DFT results

cubic Y2O3 (Ia-3), Be migration by the interstitial mechanism, path: the lowest for long-range travel, charge +2 by PBEsol (remark: a rival form or path lies close; not checked against measurements) → migration volume (positive if pressure raises the barrier) -5.9 Å³, rate of change of the diffusion barrier with equibiaxial tensile strain in the (001) plane, lowest value over orientations -25 meV/%, dE_m/dε for in-plane biaxial strain, (001) plane (ε > 0 in tension, max. over orientations) 106 meV/%, smallest signed change in migration barrier per unit tensile strain over all orientations, uniaxial stress along [110] -18 meV/%, upper limit over orientations of the slope of hopping barrier versus tensile strain, uniaxial loading along [110] 93 meV/%
rock salt NZr, v_Zr-mediated In_Zr diffusion, path: the lowest for long-range travel by PBEsol (remark: a rival form or path lies close; not checked against measurements) → migration volume (positive if pressure raises the barrier) 7.6 Å³, rate of change of the diffusion barrier with equibiaxial tensile strain in the (001) plane, lowest value over orientations -278 meV/%, dE_m/dε for in-plane biaxial strain, (001) plane (ε > 0 in tension, max. over orientations) -172 meV/%, smallest signed change in migration barrier per unit tensile strain over all orientations, uniaxial stress along [100] -117 meV/%, upper limit over orientations of the slope of hopping barrier versus tensile strain, uniaxial loading along [100] -27 meV/%
C-type O3Sc2, v_Sc-mediated Ga_Sc diffusion, path: the lowest for long-range travel, charge -3 by HSE06 (remark: a rival form or path lies close; not checked against measurements) → migration volume (positive if pressure raises the barrier) -2.2 Å³, rate of change of the diffusion barrier with equibiaxial tensile strain in the (001) plane, lowest value over orientations -32 meV/%, dE_m/dε for in-plane biaxial strain, (001) plane (ε > 0 in tension, max. over orientations) 141 meV/%, smallest signed change in migration barrier per unit tensile strain over all orientations, uniaxial stress along [110] -48 meV/%, upper limit over orientations of the slope of hopping barrier versus tensile strain, uniaxial loading along [110] 100 meV/%
GaSb, diffusion of interstitial copper, path: the lowest for long-range travel, charge +1 by PBEsol (remark: a rival form or path lies close; not checked against measurements) → migration volume (positive if pressure raises the barrier) -5.0 Å³, rate of change of the diffusion barrier with equibiaxial tensile strain in the (001) plane, lowest value over orientations 14 meV/%, dE_m/dε for in-plane biaxial strain, (001) plane (ε > 0 in tension, max. over orientations) 19 meV/%, smallest signed change in migration barrier per unit tensile strain over all orientations, uniaxial stress along [110] 7 meV/%, upper limit over orientations of the slope of hopping barrier versus tensile strain, uniaxial loading along [110] 11 meV/%